transition-state theory on RPBE//r2SCAN+rVV10 gives the ligand transfer Cl* + Hdmae → dmae* + HCl (dmae = 2-dimethylaminoethoxide), which hands dmae to a top Hf atom (originally bonded to 4 O and 3 Cl) on chlorinated m-HfO2(-111) with 9.2 Cl/nm² (cell area 1.31 nm²) (remark: r2SCAN+rVV10 missed its lab check on barriers; a lower path may exist; includes the strain of a crowded layer) a log10 of the rate per empty site in s⁻¹ for gas-phase reactant at 1 Torr crossing the barrier at 150 °C of -16.0, a log10 of the rate per empty site in s⁻¹ for gas-phase reactant at 1 Torr crossing the barrier at 250 °C of -13.1 and a log10 of the rate per empty site in s⁻¹ for gas-phase reactant at 1 Torr crossing the barrier at 350 °C of -11.0. HSE06 gives a vacancy–Li defect pair (V_N–Li_Ga) in alpha-gallium nitride (charge 0, spin 1/2, about Cs symmetry, nucleus: Ga with 4 N at 1.93 to 1.98 Å, 3.09 Å from the atom with the most spin, mean of 2 alike) (remark: this charge is never the stable one; rough, as it's sensitive to the k-mesh; the isotropic part lacks core polarization) a gallium-69 contact hyperfine constant of 28.2 MHz and a dipolar hyperfine coupling T(⁶⁹Ga) (A∥ = A_iso + 2T) of 2.17 MHz. HSE06 ΔSCF on r2SCAN+rVV10 geometries gives an O atom (in HMnO; bonded to H and Mn; accepting an H bond from O) of the adsorbed product of the step O-Mn(EtCp)* + H2O → O-Mn(OH)* + EtCpH (earlier: Mn(EtCp)2 binds at O-H and loses EtCp as EtCpH) on SiO2(101) (α-cristobalite, single SiOH: 4.9 nm⁻²) (surface concentration Γ = 0.61 nm⁻²) (remark: its lab check passed, but had no case like this; the product may have lower forms) an O 1s BE (vs. E_vac of the adsorbate-free surface, one-point calibration to experiment) of 537.54 eV and a ΔBE(O 1s) vs. the substrate peak of -0.42 eV. harmonic transition-state theory on optB88-vdW//rev-vdW-DF2 predicts that the reaction NiCp(NO)* → Ni(NO)* + (Cp)* on Ni(111) (remark: the same calculation in rev-vdW-DF2 missed its lab check on barriers; only an estimate, as no saddle converged) has a log10(k1/s⁻¹), forward step, T = 200 °C of 5.3, a log10(k1/s⁻¹), forward step, T = 300 °C of 6.5, a log10(k1/s⁻¹), forward step, T = 400 °C of 7.3 and a log10 of the reactive sticking coefficient at 300 °C of 0.0. r2SCAN + Landauer transport predicts that Ru replacing Si at the (113) twin boundary of C54-type TiSi2 (2.79 solute atoms per nm², with a the shortest axis and c the longest) (remark: this method missed its lab check on pure metals' clean boundaries; the solute changed the boundary's structure; may not be converged) has an impurity-induced excess boundary resistance (resistance × area) of 0.030 fΩ m², an AR of 1.70 fΩ m², an average probability of electron reflection of 50.6 % and a G/A (Landauer) of 0.2969 ×10¹⁵ S/m². HSE06-D3(BJ)//r2SCAN+rVV10 predicts that the etch step ClF3(g) → ClF (near the surface, with no covalent bond to it) + F (held as an anion, near the surface but with no covalent bond to it) + F (on the site's own Si), with the surface's Si-Si parted (the first reaction of ClF3 near the Si-Si dimer bond of (*Si)2(*SiCl)SiCl) on Si(100)(2×1) with two Cl atoms per dimer (one on each Si) (in-plane cell area of 1.18 nm²) (remark: not checked against measurements) has a pre-reaction adsorption energy (negative = favorable) of -0.06 eV. rev-vdW-DF2 gives the band of the bend of CH bonded to two C and Ru (mixed with the wag of CH2 bonded to two C; the 3rd highest in wavenumber of 7 such; 2 modes per cell) at the reacting site after the step Ru(chd)(CO)3 → Ru(chd)(CO)2* + CO (chd = 1,3-cyclohexadiene) on β-phase Si3N4 (0001) surface with areal densities of 6.0 NH2/nm² and 6.0 NH/nm² (simulation cell of 1.5 nm²) (remark: such values missed their lab check in r2SCAN+rVV10; the product may have lower forms) an intensity-weighted mean harmonic frequency of 1117 cm⁻¹. r2SCAN+rVV10 predicts that a polar o-phase (Pca21) Hf0.5Zr0.5O2 (001) layer between two grounded Si-terminated CoSi2 (001) contacts (8 cation planes thick, ordered alloy, fluorite-type CoSi2 strained to fit the film, abrupt single-domain model, polarization counted from cubic fluorite, with 1/2 F added for each outermost cation at its top interface, polarized toward the top interface) (remark: not checked against measurements) has a bulk-averaged out-of-plane polar cation–anion offset Δz_bulk of 0.29 Å. optB88-vdW//rev-vdW-DF2 predicts that COOH on Ru(10-15) with 2.4 Me-amd nm⁻² preadsorbed (1.69 nm² cell, Me-amd: N,N'-dimethylacetamidinate) (remark: the same calculation in rev-vdW-DF2 missed its lab check on clean surfaces) has a formation energy w.r.t. H2O(g) + CH4(g) + H2(g) of 0.64 eV. harmonic transition-state theory on rev-vdW-DF2 gives C2H5* dissociating to C2H4* + H* on Al/Cu-terminated η2-CuAl(001) (b < c < a) (remark: this method missed its lab check on barriers) a log10(k1/s⁻¹), forward step, T = 200 °C of -0.4, a log10(k1/s⁻¹), forward step, T = 300 °C of 1.8, a log10(k1/s⁻¹), forward step, T = 400 °C of 3.3 and a log10 of the reverse rate coefficient in s⁻¹ per surface site at 300 °C, for unit coverages of the reacting species of 2.8. PBEsol ΔSCF on r2SCAN+rVV10 geometries gives a surface Pd atom (bonded to H and 9 Pd; level with the adsorbate-free surface's top heavy atom; one of 2 alike) beside reacted B2H6 (split into B2H5 (on Pd) and H (on Pd)) on bare Pd(111) slab (surface concentration Γ = 0.95 nm⁻²) (remark: its lab check passed, but had no case like this; other products may be lower) a Pd 3d5/2 BE (vs. EF, one-point calibration to experiment) of 335.06 eV and a ΔBE(Pd 3d5/2) vs. the substrate peak of -0.02 eV. rev-vdW-DF2 gives Al at the coincidence interface of Rh(111) with two sheets of graphene (one solute atom per 0.81 nm², matched at 13:16 surface cells, rotated by 13.9°, graphene strained by -1.6% and -1.6%) (remark: the same calculation in r2SCAN missed its lab check; an idealized interface, with no sites tried inside the graphene) a Rice-Wang ΔW_sep per solute, solute retained on the cleaved Rh surface (< 0 embrittling) of -0.04 eV. harmonic transition-state theory on rev-vdW-DF2 gives the reaction SiI3N(CH3)2* → N(CH3)2* + SiI3* on Si-terminated Mo5Si3(110) (remark: this method missed its lab check on barriers; the path may rise further; only an estimate, as no saddle converged) a log10(k1/s⁻¹), forward step, T = 200 °C of 11.8, a log10(k1/s⁻¹), forward step, T = 300 °C of 11.8, a log10(k1/s⁻¹), forward step, T = 400 °C of 11.9, a log10 of the reverse rate coefficient in s⁻¹ per surface site at 300 °C, for unit coverages of the reacting species of -2.7 and a log10 of the reactive sticking coefficient at 300 °C of 0.0. RPBE//rev-vdW-DF2 predicts that CH2OH adsorbed on Mo(110) precovered with 1.7 C6H6 per nm² (1.75 nm² cell) (remark: the same calculation in rev-vdW-DF2 missed its lab check on clean surfaces) has a formation energy w.r.t. CH4(g) + H2O(g) + H2(g) of 1.55 eV. rev-vdW-DF2 gives an interstitial N atom beneath the Rh(100) surface (nitrogen overlayer of 10.4 atoms/nm² (6 per cell), most loosely bound atom at its most stable interstitial site within a depth of 2.15 Å, others left adsorbed) (remark: this method missed its lab check on pure metals; a whole plane shifted sideways, so it may depend on the slab's size; metastable, as a structure with one of the layer's atoms under the surface lies lower; reference state: metastable, as a structure with two adatoms bonded lies lower) an E_rel with respect to N_ads of 0.25 eV. HSE06 on r2SCAN geometries predicts that As-site Ge in the core of the 30° As-core Shockley partial in boron arsenide (F-43m) (Burgers vector 1/6⟨112⟩, line along ⟨110⟩, glide plane (111), core structure: glide set, with its core atoms paired along the line, one defect per 13.5 Å of line) (remark: not checked against measurements) has a lowest-formation-energy charge state in the dislocation core, EF at midgap of -1 e and a most stable charge state in the bulk with the Fermi level at mid-gap of -1 e. r2SCAN+rVV10 predicts that zinc blende Al0.67Sc0.33N with P on 4.17% of the anion sites (stress-free, one quasi-random Al32Sc16P2N46 cell) has an effective coordination number of phosphorus of 4.0 and an average bond distance of P to its bonded neighbors of 2.274 Å. r2SCAN+rVV10 predicts that an MFM capacitor at V = 0 (film: Pca21 Hf0.5Zr0.5O2 (001), both electrodes: RuO2 (100) with O termination) (8 cation planes thick, ordered alloy, rutile RuO2 strained to fit the film, abrupt single-domain model, polarization counted from cubic fluorite, with 1 O removed for each outermost cation at its top interface, polarized toward the top interface) (remark: not checked against measurements; an electrode reconstructed) has an out-of-plane polarization at the film center normalized to the bulk value of 77 %. PBEsol + Landauer transport predicts that the hcp Zr twin boundary with twin plane (32-51) (remark: the same calculation in r2SCAN missed its lab check) has an AR of 2.11 fΩ m², an average probability of electron reflection of 52.3 % and a G/A (Landauer) of 0.2475 ×10¹⁵ S/m². PBEsol on HSE06 geometries predicts that Mg on Al's site next to Y on Al's site in α-Al2O3 (R-3c) (charge +1, spin 1, about C1 symmetry, nucleus: Mg with 5 O at 1.88 to 2.41 Å, part of the defect, 2.51 Å from the atom with the most spin) has a ²⁵Mg quadrupolar coupling constant CQ of 14.8 MHz and a local spin population from Voronoi analysis of 0.002 electrons. HSE06 predicts that a Si dangling bond (backed by two Si and one Ge) with B in place of the Si near the interface of SiO2 on Si0.5Ge0.5(001) strained to Si (0.8 Å into the Si0.5Ge0.5 from interface 2) (remark: one site in one model; this method missed its lab check) has an isotropic HFCC (11B) of the atom with the largest spin population, charge state -1 of 57.8 MHz. PBE0-D3(BJ) on r2SCAN+rVV10 geometries predicts that the reaction W-O + H2O → W-OH + H-O of one molecule with one W-O bond in vitreous WO3 (single 1.76 Å bond picked for low TS energy, attacked W 5-fold coordinated by O, leaving O 2-fold coordinated by W, bond angle at that O 126°) (remark: a learned potential made the glass; its cells are open ones, with large voids) has a computed Γ-point band gap of the cell before the molecule is introduced of 4.34 eV, a computed cell bandgap at the Γ point with the molecule adjacent, prior to reaction of 4.24 eV, a computed HOMO–LUMO gap of the transition-state cell at Γ of 4.38 eV and a computed Eg (supercell, Γ, product state) of 4.36 eV. r2SCAN+rVV10 predicts that the reaction OH* + tBuOH → OtBu* + H2O (surface group's replacement) on (010)-oriented β-Ga2O3 with a hydroxylated surface, 5.8 terminal and 5.8 bridge-bonded OH per nm² (surface supercell of 1.37 nm²) (remark: not checked against measurements) has an adsorption energy prior to reaction, negative for binding of -1.11 eV, an E(separated products) − E(separated reactants) of -0.10 eV, an overall reaction energy at the best site found, separated reactants to separated products of -0.18 eV, a ΔE_rxn from the separated reactants to the adsorbed products, prior to desorption of -0.97 eV and an energy of desorption of the gaseous product of 0.87 eV. r²SCAN gives a F–F defect pair (F_O–F_O) in cubic yttrium oxide (charge 0, atom: F with 4 Y at 2.28 to 2.56 Å, 1 F at 2.48 Å and 3 O at 2.77 to 2.88 Å, part of the defect) a F Bader charge q (ground state) of -0.85 e. HSE06 on r2SCAN geometries gives an O atom (bonded to 1 In and 2 Ga at 1.89 to 2.12 Å) in amorphous oxide of In and Ga in the atomic ratio 2:1 (non-defective cell, melt-quench realization 3) (remark: such values missed their lab check; a learned potential made the glass) a C_Q(¹⁷O) of 5.60 MHz. r2SCAN+rVV10 predicts that wurtzite AlN with Mg on 25% of the cation sites and V on 12.5% of the cation sites (stress-free, one quasi-random Al30Mg12V6N48 cell) has a Bader charge of Mg (average) of 1.70 e. r2SCAN+rVV10//rev-vdW-DF2 predicts that SiH2I on Mo3Si(110) with Si termination and an Br precoverage of 7.4 per nm² (A = 1.35 nm²) (remark: the same calculation in rev-vdW-DF2 missed its lab check on clean surfaces; the layer rearranges into a higher form than its reference, and a lower one may exist) has a formation energy w.r.t. SiH4(g) + HI(g) + H2(g) of -0.48 eV. r2SCAN+rVV10 predicts that bare m-ZrO2(001) + 8.4 HBr(ads)/nm² in a rearranged geometry (cell area 1.07 nm²) (remark: a rebuilt layer, which a real surface needn't reach) has a number of cleaved back bonds in the supercell of 5. HSE06 predicts that substitutional Mo on the Al site in wurtzite aluminum nitride (P63mc) (total spin moment of 1 μB in the +2 charge state and 2 μB in the +1 charge state) (remark: from an extrapolated curve; such barriers missed their lab check, and real ones can be far lower) has a classical hole capture barrier at charge +1 from the configuration coordinate diagram of 0.26 eV. G0W0@ωB97X-D3(BJ)//ωB97X-D3(BJ) predicts that gaseous MeCH=NH (name: ethanimine) (remark: not checked against measurements) has an ionization energy of occupied level 8, counted from the highest, degenerate levels grouped of 23.9 eV and an ionization energy of occupied level 9, counted from the highest, degenerate levels grouped of 28.5 eV. HSE06 gives an intact Hf–O bond close to the interface between amorphous HfO2 and the amorphous SiO2 beneath it (model 2) (0.9 Å into the amorphous HfO2 from interface 1, total charge 0, reaction: among the atoms of Hf-O + H2, a step that breaks Hf-O and H-H and forms Hf-O, Hf-H, Hf-O and O-H) (remark: one path at one site in one model; may include a change elsewhere in the stack; not checked against measurements) an energy of the reaction-path starting point relative to the neutral site and H2 at infinite separation of 1.26 eV. binary-encounter-Bethe (BEB) theory on G0W0 levels//ωB97X-D3(BJ) gives gaseous Fe(PF3)2 (name: bis(trifluorophosphine)iron) (remark: not checked against measurements) an electron-impact TICS at 50 eV of 14.2 Å², an electron-impact TICS at 70 eV of 16.2 Å², an electron-impact TICS at 100 eV of 17.2 Å², an electron-impact TICS at 200 eV of 15.6 Å², an electron-impact TICS at 500 eV of 10.4 Å² and an electron-impact TICS at 1000 eV of 6.61 Å².